formula & space group & system & functional & result \\
\hline
ZrHfP$_2$Cl$_2$ & - & 2D form & MS2 & theoretical smallest direct gap 2.364 eV \\
Ag$_3$Cu$_3$Sn$_2$ & Pmm2, #25 & - & GGA-PBEsol & volume 16.1 Å³ per atom \\
Ga2Al2P3As & Cm & - & GGA-PBE & theoretical smallest direct gap 1.226 eV \\
HfZrO$_4$ (HZO) & Pc, #7 & biaxial ε$_∥$ = +0.75%, (100) plane & GGA-PBE & energy relative to the unstrained cell 1.429 meV/atom; mean in-plane stress, positive in tension 2.824 GPa \\